DFT results

Ni2SeS (space group Cmm2), at 300 K; r2SCAN; phonon frequency at which cumulative κ_lat reaches 50% of the total 38 1/cm; phonon frequency at which cumulative κ_lat reaches 90% of the total 69 1/cm
Al1 Cd1 Cu1 Te3 (space group Cm), mobile electrons; HSE06 + spin-orbit coupling; absolute Seebeck coefficient S(T = 900 K) at doping level N = 1e+18 cm⁻³ -524 μV K⁻¹; absolute Seebeck coefficient S(T = 900 K) at doping level N = 1e+19 cm⁻³ -340 μV K⁻¹; absolute Seebeck coefficient S(T = 900 K) at doping level N = 1e+20 cm⁻³ -201 μV K⁻¹
P2 Sc3 Te1 (space group P63/mmc); PBEsol + spin-orbit coupling; intraband plasma frequency Ω_p 3.1 eV; Fermi velocity v_F (rms) 0.53 ×10⁶ m/s; density of states at the Fermi level for both spins 0.27 per eV per atom; λ_ep 0.13; transport electron-phonon coupling constant 0.16; phonon energy at 50% of the integrated transport EPC strength λ_tr 26 meV
LiBaB3S6 (space group Cc); r2SCAN; effective e_33 along the optimum direction 0.09 C/m²; maximum longitudinal piezoelectric strain coefficient 4.0 pC/N; highest shear-mode piezoelectric charge coefficient 6.5 pC/N; hydrostatic charge coefficient d_h (absolute value) 3.3 pC/N; maximum longitudinal piezoelectric voltage coefficient 70.2 mV m/N; maximum piezoelectric coupling k² for the thickness mode 0.5 %
half-Heusler HfCoBi, at 600 K; r2SCAN; phonon frequency below which 50% of the heat is carried for a grain size of 100 nm 87 1/cm; phonon frequency below which 90% of the heat is carried for a grain size of 100 nm 134 1/cm
SeS (space group C2); r²SCAN and r²SCAN+rVV10 (remark: signs depend on the cell's orientation); electrooptic constant r43 0.59 pm/V; electrooptic constant r32 0.51 pm/V
In1 O1 (space group I4/mmm); HSE06 + spin-orbit coupling; S (undoped, τ ∝ 1/DOS, 900 K) -892 μV K⁻¹
ordered Sn0.8Ge0.2Se (space group I4); HSE06 + spin-orbit coupling; intrinsic a-axis conductivity normalised by the relaxation time τ at 300 K 0.0077 ×10¹⁸ per Ω m s; intrinsic a-axis conductivity normalised by the relaxation time τ at 600 K 0.51 ×10¹⁸ per Ω m s; intrinsic a-axis conductivity normalised by the relaxation time τ at 900 K 2.7 ×10¹⁸ per Ω m s; intrinsic c-axis conductivity per unit relaxation time (σ_c/τ) at T = 300 K 0.0057 ×10¹⁸ per Ω m s; intrinsic c-axis conductivity per unit relaxation time (σ_c/τ) at T = 600 K 0.36 ×10¹⁸ per Ω m s; intrinsic c-axis conductivity per unit relaxation time (σ_c/τ) at T = 900 K 1.9 ×10¹⁸ per Ω m s
Co1 Cu1 F6 Zn1 (space group C2/c), at 300 K; r²SCAN+U; heat-carrier mean free path (median) 13 nm; median group speed of heat-conducting phonon modes 2.4 km s⁻¹; median lifetime of heat-carrying phonons 4.8 ps
Bi2 S6 Ta3 (space group P63/mcm); r2SCAN; first moment of the normalized bismuth partial phonon density of states 64 1/cm; first moment of the normalized tantalum partial phonon density of states 145 1/cm; first moment of the normalized sulfur partial phonon density of states 311 1/cm
F6 Fe1 Sc1 (space group R-3); r²SCAN+U; ΔE_f -3.45 eV per atom
Ca3 N4 W1 (space group Pnma); r2SCAN; volume 15.5 Å³ per atom
Ba2 Mn1 Se5 Zr1 (space group Cmc21), at 300 K; r²SCAN+rVV10; median group velocity of heat-carrying phonons along the direction of highest thermal conductivity 1.4 km s⁻¹; median lifetime of heat-carrying phonons along the direction of highest thermal conductivity 7.9 ps
Ho1 Li1 O2 (space group P21/c), at 300 K; r2SCAN; a-axis lattice thermal conductivity 6.9 W/mK; κ_lat (b axis) 6.6 W/mK; lattice thermal conductivity along [001] 5.9 W/mK
Ag1 B3 O5 (space group Pna21); r2SCAN; maximum phonon frequency 1489 1/cm; average phonon frequency ⟨ω⟩ 630 1/cm; first-moment Debye temperature 1209 K; widest gap in the phonon density of states 51 1/cm; E_ZPE 117.2 meV per atom; c_v at 298 K 0.545 J g⁻¹ K⁻¹
B10 H10 Li2 (space group P6422), mobile electrons; HSE06 + spin-orbit coupling; absolute Seebeck coefficient S(T = 600 K) at doping level N = 1e+18 cm⁻³ -709 μV K⁻¹; absolute Seebeck coefficient S(T = 600 K) at doping level N = 1e+19 cm⁻³ -511 μV K⁻¹; absolute Seebeck coefficient S(T = 600 K) at doping level N = 1e+20 cm⁻³ -313 μV K⁻¹; absolute Seebeck coefficient S(T = 600 K) at doping level N = 1e+21 cm⁻³ -120 μV K⁻¹